Simulation summary

At the r2SCAN-D4//ωB97X-D3(BJ) level, the gas-phase dissociative ionization e⁻ + PH2(NMe2) → PH2 + NMe2⁺ + 2 e⁻ (remark: not checked against measurements; a ground state's spin is unsure; the ion is taken intact, though it has a lower isomer) shows a 0 K thermochemical limit for the reaction of 11.08 eV.

According to ωB97M-V//ωB97X-D3(BJ), the gas-phase dissociative ionization e⁻ + Ru(CO)4(PH3) → Ru(CO)4⁺ + PH3 + 2 e⁻ (remark: not checked against measurements; far from the other functionals) has a 0 K thermochemical limit for the reaction of 8.34 eV.

At the ωB97M-V//ωB97X-D3(BJ) level, the reaction Mo(O)H(g) + e⁻ → MoH(g) + O⁻(g) (remark: not checked against measurements) shows a 0 K thermochemical limit for the reaction of 4.33 eV.

At the CCSD(T)//ωB97X-D3(BJ) level, the gas-phase dissociative electron attachment e⁻ + SnH2(iPr) → SnH2⁻ + iPr (remark: not checked against measurements) shows a 0 K thermochemical limit for the reaction of 0.26 eV.

At the PBE0-D3(BJ)//ωB97X-D3(BJ) level, the gas-phase ion-pair formation e⁻ + ZrCpBr → ZrBr⁺ + Cp⁻ + e⁻ (remark: not checked against measurements) shows a 0 K thermochemical limit for the reaction of 9.77 eV.

At the ωB97M-V//ωB97X-D3(BJ) level, the gas-phase dissociative ionization e⁻ + AlMe2(OtBu) → AlMe2⁺ + OtBu + 2 e⁻ (remark: not checked against measurements) shows a 0 K thermochemical limit for the reaction of 11.15 eV.

At the PBE0-D3(BJ)//ωB97X-D3(BJ) level, the gas-phase dissociative ionization e⁻ + Sn(hmds) → Sn + hmds⁺ (rearranged) + 2 e⁻ (hmds: bis(trimethylsilyl)amido) (remark: not checked against measurements; an atom's spin-orbit lowering may be too small) shows a 0 K thermochemical limit for the reaction of 8.80 eV.

According to r2SCAN-D4//ωB97X-D3(BJ), the reaction NH2Cl(g) + e⁻ → NHCl(g) + H⁻(g) (remark: not checked against measurements) has a 0 K thermochemical limit for the reaction of 2.96 eV.

According to r2SCAN-D4//ωB97X-D3(BJ), the gas-phase dissociative electron attachment e⁻ + InMe2(OCH2CF3) → InMe2 + OCH2CF3⁻ (remark: not checked against measurements) has a 0 K thermochemical limit for the reaction of 1.14 eV.

According to r2SCAN-D4//ωB97X-D3(BJ), the gas-phase ion-pair process e⁻ + Bi(NH2)3 → Bi(NH2)2⁺ + NH2⁻ + e⁻ (remark: not checked against measurements) has a 0 K thermochemical limit for the reaction of 8.39 eV.

At the CCSD(T)//ωB97X-D3(BJ) level, the SnClI2 + Cl⁺ + 2e⁻ channel in the electron ionization of gas-phase SnCl2I2 (remark: not checked against measurements) shows a 0 K thermochemical limit for the reaction of 16.36 eV.

At the r2SCAN-D4//ωB97X-D3(BJ) level, the gas-phase ion-pair formation e⁻ + HfClBr3 → HfBr3⁺ + Cl⁻ + e⁻ (remark: not checked against measurements) shows a 0 K thermochemical limit for the reaction of 9.24 eV.

At the ωB97M-V//ωB97X-D3(BJ) level, the gas-phase dissociative electron attachment e⁻ + BrF3 → BrF2⁻ + F (remark: not checked against measurements) shows a 0 K thermochemical limit for the reaction of -2.17 eV.

According to PBE0-D3(BJ)//ωB97X-D3(BJ), the gas-phase dissociative ionization e⁻ + Si(SiCl3)Cl2 → Si(SiCl3)Cl + Cl⁺ + 2 e⁻ (remark: not checked against measurements) has a 0 K thermochemical limit for the reaction of 16.58 eV.

According to PBE0-D3(BJ)//ωB97X-D3(BJ), the gas-phase ion-pair formation e⁻ + GaMe(OMe)2 → Ga(OMe)2⁺ + CH3⁻ + e⁻ (remark: not checked against measurements) has a 0 K thermochemical limit for the reaction of 10.64 eV.

According to CCSD(T)//ωB97X-D3(BJ), the electron-impact fragmentation of MoH2 gas into the cation MoH⁺ and the atomic anion H⁻ (remark: not checked against measurements) has a 0 K thermochemical limit for the reaction of 9.31 eV.

At the CCSD(T)//ωB97X-D3(BJ) level, the electron-impact fragmentation of GaCl3(PH3) gas into the cation GaCl2(PH3)⁺ and the atomic anion Cl⁻ (remark: not checked against measurements) shows a 0 K thermochemical limit for the reaction of 7.54 eV.

At the PBE0-D3(BJ)//ωB97X-D3(BJ) level, the gas-phase dissociative ionization e⁻ + GeH2(NCMe) → GeH(NCMe) + H⁺ + 2 e⁻ (NCMe: acetonitrile) (remark: not checked against measurements) shows a 0 K thermochemical limit for the reaction of 16.42 eV.

According to PBE0-D3(BJ)//ωB97X-D3(BJ), the gas-phase dissociative ionization e⁻ + InMe2(OSiMe3) → InMe2⁺ + OSiMe3 + 2 e⁻ (remark: not checked against measurements) has a 0 K thermochemical limit for the reaction of 9.84 eV.

According to ωB97M-V//ωB97X-D3(BJ), the electron-impact fragmentation of AsH2(SiH3) gas into a rearranged AsH(SiH3)⁺ cation and the atomic anion H⁻ (remark: not checked against measurements) has a 0 K thermochemical limit for the reaction of 10.35 eV.

According to ωB97M-V//ωB97X-D3(BJ), the gas-phase dissociative electron attachment e⁻ + HfCp2Me → HfCpMe⁻ + Cp (remark: not checked against measurements) has a 0 K thermochemical limit for the reaction of 4.33 eV.

According to ωB97M-V//ωB97X-D3(BJ), the gas-phase dissociative electron attachment e⁻ + HfCp(NMe2)3 → HfCp(NMe2)2 + NMe2⁻ (remark: not checked against measurements) has a 0 K thermochemical limit for the reaction of 3.46 eV.

At the PBE0-D3(BJ)//ωB97X-D3(BJ) level, the gas-phase dissociative electron attachment e⁻ + InMe2(SiH3) → InMe(SiH3) + CH3⁻ (remark: not checked against measurements) shows a 0 K thermochemical limit for the reaction of 2.64 eV.

At the PBE0-D3(BJ)//ωB97X-D3(BJ) level, the gas-phase dissociative ionization e⁻ + SrMe2 → SrMe⁺ + CH3 + 2 e⁻ (remark: not checked against measurements) shows a 0 K thermochemical limit for the reaction of 7.05 eV.